PBE+U predicts that α-NaVO3 in C2/c has a maximum local spin moment of 0.000 μ_B.

PBE+D3(BJ) predicts that WMo₃S₄Se₄ in P3m1 ([112̄0], [11̄00] shear strain component = +3.6%) has a theoretical minimum direct band gap of 0.586 eV.

PET-OMAD-S (machine-learned potential) predicts that Mg₃Hg₂ZnSe₆ in P3m1 has a stiffness matrix element C44 of 10.98 GPa.

PBE+U predicts that BaLaFe₄O₇ in P6₃mc has a lattice constant a of 6.632 angstrom and a lattice constant c of 10.79 angstrom.